- Na2Be2AsP [P-6m2]: r²SCAN E_form -0.55 eV/atom
- Mg2PaN3 [C2/m, No. 12]: HSE theoretical Eg^dir 3.30 eV
- Rb2SBr6 [Fm-3m, No. 225]: G0W0 from r2SCAN (with r2SCAN's spin-orbit coupling added) theoretical G0W0+SOC direct band gap 2.86 eV, theoretical difference between the direct and fundamental band gaps (G0W0+SOC) 0.25 eV
- Sr2Cu6P5 [I4/mmm, No. 139]: r2SCAN+rVV10 transport spin polarization (negative if minority spins dominate) 0.0 %, r.m.s. velocity on the Fermi surface 5.56 10⁵ m/s, minimum directional plasma frequency 2.63 eV, ρλ figure of merit 29.8 10⁻¹⁶ Ω m², ρ0λ along the optimal transport axis 26.3 10⁻¹⁶ Ω m², (ρλ)_max (worst axis) 40.3 10⁻¹⁶ Ω m²
- KBa2AgO4 [P4/mmm]: G0W0 with the Bethe-Salpeter equation (from r2SCAN) energy of the lowest-lying direct excitonic state at the G₀W₀+BSE level 2.37 eV, first singlet exciton binding energy using G0W0 levels 1.29 eV
- BiGaO3 [Cm, No. 8]: r²SCAN cell volume per atom 13.0 Å³ per atom
- tungsten aluminum boride [Cmcm, No. 63]: GGA-PBEsol magnetic moment 0.00 μB/atom
- Ga2ZrSe4 [P-3m1, No. 164], temperature: 300: Boltzmann equation in PET-MAD, on a structure that the potential relaxed and DFT didn't fractional contribution of the wave-like channel to κph at room temperature from the BTE using a machine-learning potential (MLP) 1 %, four-phonon scattering fraction for heat-carrying phonons at room temperature (BTE, MLIP) 8 %, phonon MFP at 50% of cumulative κL at room temperature from the Boltzmann transport equation with an MLIP 64.8 nm
- CdSnGeS4 [I-4, No. 82]: r²SCAN ε∞ (r2SCAN) 8.57
- CaAcN3 [Cm]: GGA-PBEsol maximum magnetic moment on an individual atom 0.09 μB, μ0M 0.00 T, magnitude of the spin polarisation of the Fermi-level density of states 0.0 %, energy of the lowest non-ferromagnetic order relative to the ferromagnetic state -245 meV per magnetic atom
- Y3Ni3C2 [P-4m2]: GGA-PBEsol mean linear thermal expansion coefficient at room temperature (full QHA, PBEsol) 8.9 ppm/K, fraction of the positive thermal expansion canceled by negative-Grüneisen modes at room temperature (PBEsol) 1 %
- K2ZnCH6 [Pnma]: HSE theoretical Eg^dir 5.44 eV